{"formula": "clean TiN(100) surface", "case": "Hf atom (bonded to 3 N and 5 C, and to N of the surface) of intact adsorbed HfCp(NMe2)3, surface coverage 0.86 nm⁻²", "xc": "PBEsol ΔSCF on r²SCAN+rVV10 geometries", "remark": "not checked against measurements; less sure for a transition metal in a compound", "core-level Hf 4f7/2 binding-energy shift (relative to Hf bonded to 3 N and 5 C in gaseous HfCp(NMe2)3, after adding the adsorbate-free surface's work function) [eV]": -1.08}
{"formula": "CN adsorbed on Ru(0001)", "case": "simulation cell of 1.02 nm² in the surface plane", "xc": "optB88-vdW//rev-vdW-DF2", "ΔEf per adsorbate at θ = 8.8 nm⁻² (ref. CH4(g), NH3(g), H2(g)) [eV]": 2.23, "ΔEf per adsorbate at θ = 9.8 nm⁻² (ref. CH4(g), NH3(g), H2(g)) [eV]": 2.41, "ΔEf per adsorbate at θ = 13.8 nm⁻² (ref. CH4(g), NH3(g), H2(g)) [eV]": 3.11}
{"formula": "amorphous In3GaZn2O8 with an amorphous HfO2 overlayer", "case": "In atom (bonded to 7 O at 2.08 to 2.48 Å; 4.8 Å into the amorphous In3GaZn2O8 from the interface) in a stack", "xc": "r²SCAN ΔSCF on HSE06 geometries", "remark": "atoms' shifts narrowly missed their lab check; one small model of the interface", "In 3d binding energy shift relative to the average inside the amorphous In3GaZn2O8 [eV]": -0.36}
{"formula": "HZO (HfZrO4)", "sg": "#7", "case": "Ti substitutional on Hf, polar orthorhombic phase, Hf and Zr in alternate (001) planes, charge +1, spin 1/2, about C1 symmetry, nucleus: O with 1 Ti at 1.89 Å, 1 Zr at 2.25 Å and 1 Hf at 2.52 Å, 2.29 Å from the atom with the most spin", "xc": "HSE06", "remark": "a lower, rearranged state exists", "p-projected spin magnetization within the atom's PAW sphere [electrons]": 0.314}